First-principles data

BEEF-vdW on rev-vdW-DF2 geometries gives an ordered monolayer of the silanetriol C6H3F5O3Si (O-H* + R-Si(OH)3 → O-Si(OH)2R* + H2O, R = pentafluorophenyl) on β-Si3N4(0001) with 6.0 OH and 6.0 NH per nm² (remark: this kind of calculation missed its lab check; the silanes aren't cross-linked) a more stable of the coverages 2 and 4 by energy per molecule of 2.00 molecules/nm². optB88-vdW on rev-vdW-DF2 geometries gives an ordered monolayer of the sulfonic acid C4H10O3S (R-SO3H → RSO3* + ½ H2, R = butyl) on clean Ir(111) (remark: this kind of calculation missed its lab check) a surface coverage that minimizes the energy per molecule (out of 3.93, 4.49 and 5.24) of 3.93 molecules/nm². BEEF-vdW on rev-vdW-DF2 geometries predicts that an ordered monolayer of the silanetriol C12H28O3Si (O-H* + R-Si(OH)3 → O-Si(OH)2R* + H2O, R = dodecyl) on Si(111), with one OH on each top Si atom (remark: this kind of calculation missed its lab check; the silanes aren't cross-linked) has a more stable of the coverages 3.13 and 3.91 by energy per molecule of 3.13 molecules/nm². rev-vdW-DF2 predicts that an ordered monolayer of C6H6O (R-OH → RO* + H*, R = phenyl, H* on a surface anion) on bare tetragonal SrTiO3(001), SrO-ended (remark: this kind of calculation missed its lab check) has a surface coverage that minimizes the energy per molecule (out of 2.2, 3.3 and 4.95) of 2.20 molecules/nm².